First-principles data

Crystal  Space group  Theory  Result
potassium lithium chromium fluoride K2LiCrF6  P4/mmm, no. 123  r2SCAN+U  largest atomic moment 2.36 μB; magnetisation 0.00 T; lead of parallel spins over the best other order -27 meV per magnetic atom
Rb2AcUSe4  R-3m  DFT (PBE)  energy of formation -1.49 eV per atom
intermetallic MnFe  P4/mmm, no. 123  DFT (PBE)  largest atomic moment 2.34 μB; magnetisation 0.42 T; size of the spin polarisation at Fermi level 41 %
LaAlCO  P4/nmm, no. 129  DD-r2SCANH with spin-orbit coupling  theoretical band gap 2.18 eV